Simulation summary

Formula; Space group; Functional; Remark; Result
BaSe₂; C2/c; r²SCAN+rVV10; -; "gap slope with pressure -28.3 meV/GPa; calculated gap slope with log volume 0.97 eV; calculated least direct gap slope with log volume 0.99 eV; hydrostatic bulk modulus 34.3 GPa"
MgCdS2; Pna21; r²SCAN+SOC; -; "valence split off energy 0.064 eV; valence spin splitting 0.00 meV; valence spin splitting coefficient α 0.07 eV Å; conduction spin splitting 0.00 meV"
Y3Zr2N4; P-3m1; r²SCAN+rVV10; -; "width of hyperbolic range 0.00 eV; mean interband ε2 from 800 to 2500 nm 33"
Li2PtIn; F-43m; DFT (r2SCAN); -; "nearest neighbours (Li–In) 2.74 Å; nearest neighbours (Li–Pt) 2.74 Å"
Sc2ZrZn9; R-3m; DFT (r2SCAN); -; calculated band gap 0.00 eV
ordered Cs₀.₅K₁.₅MgSn; Pm; DFT (r2SCAN); -; "electrons per atom (filled shells, Cs 5p) 6.0; band centre from the valence band top (filled shells, Cs 5p) -9.78 eV; electrons per atom (filled shells, K 3p) 6.0; band centre from the valence band top (filled shells, K 3p) -15.28 eV; electrons per atom (filled shells, Sn 5s) 1.7; band centre from the valence band top (filled shells, Sn 5s) -6.39 eV"
NdCrB₄; Pbam; DFT (r2SCAN); -; "nearest neighbours (B–B) 1.71 Å; nearest neighbours (Cr–B) 2.32 Å; nearest neighbours (Nd–B) 2.71 Å"
CsNdS₂; R3̄m; r²SCAN+rVV10 shifted to the HSE06 gap; -; "refractive index at long wavelengths 2.18; electronic permittivity 4.73; refractive index at 589 nm 2.28; birefringence at long wavelengths 0.075; birefringence at 589 nm 0.095; Abbe number 14"
Hf₂Pt₂InSb; I4̄2d; DFT (r2SCAN); -; "elastic constant (C11) 226 GPa; elastic constant (C12) 111 GPa; elastic constant (C13) 110 GPa; elastic constant (C33) 223 GPa; elastic constant (C44) 76.8 GPa; elastic constant (C66) 76.8 GPa"
CrCoNiRh; Pmmm; DFT (r2SCAN); -; "permittivity at 633 nm (ε1) -6.3; permittivity at 633 nm (ε2) 47"
MgRh2Cu; C2/m; DFT (r2SCAN); -; "absorption of a small sphere in water (400 to 700 nm) 17 μm²/μm³; absorption of a small sphere in water (700 to 1350 nm) 3.6 μm²/μm³"
TlPaWO6; Imma; hybrid DFT (HSE06); -; calculated band gap 3.42 eV
Mg₂IrCu; P4/mmm; DFT (r2SCAN); -; "mean Bader charge (Mg) 1.59 e; mean Bader charge (Ir) -2.30 e; mean Bader charge (Cu) -0.89 e"
K2Cu3P4O12F4; P21/c; DFT (r2SCAN); -; energy of formation -2.18 eV/atom
Sc₄Pd₅Pt; C2/m; DFT (r2SCAN); -; "unscreened plasma energy of free electrons 3.90 eV; least unscreened plasma energy over polarisations 3.36 eV; lowest plasmon 10.18 eV; plasmonic quality −ε1/ε2 at 633 nm 0.07; sunlight absorbed by an opaque piece 43 %; daylight through a 10 nm film 33 %"
Ti₂FePtSb₂; I4̄2d; DFT (r2SCAN); -; volume 18.3 Å³/atom
CsMn₄O₈; C2/m; r²SCAN+U; -; "energy above hull 15 meV/atom; density 3.79 g/cm³"
CsRbNpS3; C2/c; r²SCAN+rVV10; -; site moments (Np) 2.86 μB
Zn13Al16; I-43m; DFT (r2SCAN); metallic, and in good metals electrons carry most of the heat; "bulk over shear modulus 3.30; longitudinal sound speed 4.97 km/s; transverse sound speed 2.31 km/s; mean sound speed 2.60 km/s; Debye temperature 308 K; minimum lattice thermal conductivity 0.84 W/(m K)"
SrTaO₂N; Pc; DFT (r2SCAN); -; energy of formation -2.68 eV/atom
ZrRhIrAl; F-43m; DFT (r2SCAN); -; calculated band gap 0.00 eV
Zr2PdCu3In2; P-4m2; DFT (r2SCAN); -; "absorption of a small sphere in water (400 to 700 nm) 14 μm²/μm³; absorption of a small sphere in water (700 to 1350 nm) 6.3 μm²/μm³"
CsLi₂BrCl₂; Cmcm; hybrid DFT (HSE06); -; calculated band gap 6.42 eV
GaHf4S8; R-3m; DFT (r2SCAN); -; "unscreened plasma energy of free electrons 2.16 eV; least unscreened plasma energy over polarisations 0.44 eV; lowest plasmon 1.03 eV; width of clear window above plasmon 1.27 eV; sunlight absorbed by an opaque piece 72 %; daylight through a 10 nm film 72 %"
BaIrGe₂; Cmcm; DFT (r2SCAN); -; "elastic constant (C44) 25.7 GPa; elastic constant (C55) 62.1 GPa; elastic constant (C66) 3.8 GPa"
HfZr₂NbN₄; P2/m; DFT (r2SCAN); -; volume 11.6 Å³/atom
LaZnIn₄; P2₁/m; DFT (r2SCAN); -; "elastic constant (C11) 77.3 GPa; elastic constant (C12) 52.5 GPa; elastic constant (C13) 40.8 GPa; elastic constant (C22) 85.1 GPa; elastic constant (C23) 36.2 GPa; elastic constant (C33) 88.0 GPa"
TiZn6Al; Cmmm; DFT (r2SCAN); -; calculated band gap 0.00 eV
Ra₂CaAmO₆; P2₁/c; DFT (r2SCAN); -; volume 16.6 Å³/atom
CsYbS₂; P6₃/mmc; r²SCAN+rVV10; -; "bulk over shear modulus 1.72; longitudinal sound speed 3.82 km/s; transverse sound speed 2.19 km/s; mean sound speed 2.43 km/s; Debye temperature 239 K; minimum lattice thermal conductivity 0.50 W/(m K)"
Hf₆CuAs₂; P6̄2m; DFT (r2SCAN); -; energy of formation -0.65 eV/atom
Pr2Co7B3; P6/mmm; DFT (r2SCAN); -; "net moment without 4f moments 5.36 μB per formula unit; magnetisation without 4f moments 0.43 T; spin polarisation at Fermi level percent without 4f moments -53"